Computed values

SrNiAgGe (P4/nmm), (1 0 0) surface plane, 4.0 Å film by DFT (r2SCAN) (remark: doubtful: it includes the strain energy of another functional's geometry) => E_surf 0.91 J/m2